Computed values

Ca4ScSn3 (space group I4/mcm) | r²SCAN | single-crystal elastic constant C11: 81.8 GPa | single-crystal elastic constant C12: 29.1 GPa | single-crystal elastic constant C13: 25.0 GPa | single-crystal elastic constant C33: 53.6 GPa | single-crystal elastic constant C44: 15.0 GPa | single-crystal elastic constant C66: 41.6 GPa
K2Tl2SnO6 (space group C2/m) | r2SCAN shifted to the HSE06 gap | refractive index along c* at a wavelength of 589 nm: 1.92 | refractive index n along [100] at λ = 589 nm: 2.09 | refractive index along the b axis at 589 nm: 2.09
Sr3Mn2GaO9 (space group P-3m1) | r2SCAN+U | mean atoms-in-molecules (AIM) basin volume for Sr: 14.9 Å^3 | mean atoms-in-molecules (AIM) basin volume for Mn: 6.5 Å^3 | mean atoms-in-molecules (AIM) basin volume for Ga: 6.5 Å^3 | mean atoms-in-molecules (AIM) basin volume for O: 11.7 Å^3
Ag4Zn3In (space group Immm) | r²SCAN | principal component of the electric field gradient at the indium site: -3.13 ×10²¹ V/m² | electric field gradient asymmetry η at the indium nucleus: 0.65 | magnitude of the In quadrupole coupling constant: 58.4 MHz | highest NQR transition frequency for In: 9.39 MHz